Computed values

## silicon diselenide (110)/silver copper sulfide (010) interface
r²SCAN+rVV10 with HSE06 band edges results
valence band offset of the film with respect to the substrate: -1.01 eV
conduction band offset of the film with respect to the substrate: 0.51 eV

## InGaN2(100) [wurtzite (11-20)]/magnesium germanium phosphide (100) interface
r²SCAN+rVV10 with HSE06 band edges results
valence band offset of the film with respect to the substrate: -0.75 eV
conduction band offset of the film with respect to the substrate: -1.24 eV